{"formula": "monoclinic HfO2(010) between TiN(001) electrodes with 7.5 more O per nm²", "case": "Ti atom (bonded to 3 O at 1.99 to 2.10 Å and 3 N at 2.10 to 2.21 Å; 4.0 Å from the defect's centre; 0.4 Å outside the electrode's outer plane) at Al on N's site (in the electrode's outer plane) in a stack", "xc": "LAK ΔSCF on r2SCAN geometries", "remark": "atoms' shifts narrowly missed their lab check; one small model of the interface; includes a wider rearrangement of the stack; atoms move off their sites", "Ti 2p BE shift vs. the same atom without the defect [eV]": 0.11}
{"formula": "InF3 surface with (01-12) orientation", "case": "reaction In* + 3 F* + HI(g) → In vacancy + InF2I(g) + HF(g) at a top In atom (originally bonded to 6 F), 1.17 nm² cell", "xc": "RPBE//r2SCAN+rVV10", "remark": "r2SCAN+rVV10 missed its lab check on which materials etch", "ΔE_overall per atom removed [eV]": 2.35}